{"formula": "half-Heusler ScNiSb", "sg": "F-43m", "case": "(110) surface, 6.4 Å film", "xc": "PBE", "work function Φ [eV]": 3.98}
{"formula": "ordered InSb₀.₅As₀.₅", "sg": "P4̄m2", "xc": "PET-OMat-S (machine-learned potential)", "volume per atom [Å³ per atom]": 33.0}
{"formula": "ordered In₀.₅Al₀.₅N", "sg": "P3m1", "case": "Cd atom occupying an Al lattice site (site 2 of 2), 1 in 8", "xc": "BLYP+D3", "remark": "doubtful: it includes the strain energy of another functional's geometry", "substitution energy E_sub [eV]": 4.78}
{"formula": "TiSeTe", "sg": "P3m1", "case": "sheet, 1 layer", "xc": "PBE+D3(BJ)", "cleaving energy [J/m²]": 0.58}
{"formula": "wurtzite aluminium phosphide", "sg": "P6₃mc", "case": "Ga atom occupying an Al lattice site, 1 in 18", "xc": "PBEsol", "lattice parameter a [Å]": 3.862, "lattice parameter c [Å]": 6.334, "average nearest-neighbor distance at the 4-coordinate dopant site [Å]": 2.363, "ΔV_atom/V_atom [%]": -0.091}
{"formula": "Ge₅Si₇", "sg": "Cm", "xc": "SCAN", "remark": "doubtful: it includes the strain energy of another functional's geometry", "enthalpy of formation [eV per atom]": 0.02}
{"formula": "rutile stannic oxide", "case": "under +3% of biaxial strain in the (001) plane", "measured": "unstrained SnO2 (P42/mnm): band gap 3.6 eV (bulk)", "xc": "HSE06@PBE", "theoretical widest band gap in the vicinity of the Fermi level [eV]": 2.695, "theoretical energy separation between the highest filled and lowest empty states [eV]": 2.695}
{"formula": "Cd4SnSiO8", "sg": "F-43m", "case": "In substituting for Cd, 12.5% In", "xc": "PBE", "lattice parameter a [Å]": 9.075, "average nearest-neighbor distance at the 6-coordinate dopant site [Å]": 2.255, "ΔV_atom/V_atom [%]": 0.566}